Computed values

When Nd4Ni3Si (space group R32) is calculated with DFT-PBE, the lattice constant a is 7.080 Å and the lattice constant c is 25.11 Å.

When the Ag-In-Sn compound AgIn$_{2}$Sn$_{2}$ (space group Fmm2) (P = 2 GPa) is calculated with DFT-PBEsol, the lattice constant a is 3.521 Å, the lattice constant b is 5.247 Å, the lattice constant c is 25.14 Å, the density is 8.223 g/cm³, the mean distance to the nearest neighbour is 2.975 Å and the shortest distance from Ag to its first shell of neighbours is 2.840 Å.

We ran DFT-PBEsol on Hg4Zn2Se3Te3 (space group Pm) and found that its lattice constant a is 7.550 Å, its lattice constant b is 4.357 Å, its lattice constant c is 10.72 Å, its density is 7.313 g/cm³, its mean distance to the nearest neighbour is 2.605 Å and its β of the conventional cell is 90.35 °.

We ran PBE+D3(BJ) on Mo2SSeTe2 (space group P3m1) and found that its lattice constant a is 3.348 Å, its lattice constant c is 13.05 Å, its density is 7.319 g/cm³ and its mean distance to the nearest neighbour is 2.586 Å.

When the lithium vanadium chromium fluoride Li$_{6}$VCr$_{2}$F$_{18}$ (space group P-3m1) is calculated with PBE+U, the lattice constant a is 8.713 Å and the lattice constant c is 4.488 Å.

We ran DFT-PBEsol on Ni6Ge2P (space group P-62m) (+1% biaxial strain in the (0001) plane) and found that its lattice constant a is 6.161 Å, its lattice constant c is 3.120 Å, its density is 8.557 g/cm³, its mean distance to the nearest neighbour is 2.288 Å, its shortest distance from P to its first shell of neighbours is 2.210 Å and its longest distance from P to its first shell of neighbours is 2.360 Å.

When Bi$_{4}$AsTe$_{4}$Cl (space group C2/m) is calculated with PBE+D3(BJ), the lattice constant a is 19.70 Å, the lattice constant b is 4.292 Å, the lattice constant c is 7.455 Å, the density is 7.729 g/cm³, the mean distance to the nearest neighbour is 3.034 Å and the β of the conventional cell is 96.84 °.

We ran PBE+D3(BJ) on TaMoS4 (space group P-6m2) (+1.2% biaxial strain in the (0001) plane) and found that its lattice constant a is 3.267 Å, its lattice constant c is 11.96 Å, its density is 6.088 g/cm³, its mean distance to the nearest neighbour is 2.443 Å, its shortest distance from Ta to its first shell of neighbours is 2.460 Å and its longest distance from Ta to its first shell of neighbours is 2.460 Å.